DFT results

According to GGA-PBEsol, In3PAs2 (I-4m2) (remark: doubtful) has a C44 of 33.61 GPa, an isotropic Poisson ratio (VRH) of 0.312, an estimated Vickers hardness (empirical correlation) of 3.824 GPa, an isotropic aggregate V_P of 4.174 km s⁻¹, a transverse acoustic velocity v_T in polycrystalline form of 2.180 km s⁻¹ and a θ_D from elastic constants of 241.2 K.